Computed values

Task: estimate the ωB97M-V//r2SCAN+rVV10 with a CCSD(T) cluster correction result for the reaction OH* + HexSH → C6H13S* + H2O (HexSH = hexanethiol) on methylated amorphous SiO2 (a model of SiOCH), with 2.8 Si-CH3 and 1.4 OH per nm² (1.45 nm² cell) (remark: r2SCAN+rVV10 missed its lab check on barriers; one patch of a glass that a learned potential made; the slab may have a lower form).
Answer: saddle-point energy relative to the isolated reactants 1.06 eV